According to PBEsol, CaPd12 (#191) has an elastic constant C33 of 259.1 GPa, an elastic constant C44 of 34.93 GPa and a Poisson's ratio (Hill average) of 0.375.

At the PBEsol level, SrAu5Zn (#119) shows an elastic constant C33 of 216.9 GPa, an elastic constant C44 of 26.75 GPa, a Poisson's ratio (Hill average) of 0.384, a longitudinal speed of sound in a polycrystal of 3.377 km/s, a transverse speed of sound in a polycrystal of 1.468 km/s and an elastic Debye temperature of 184.2 K.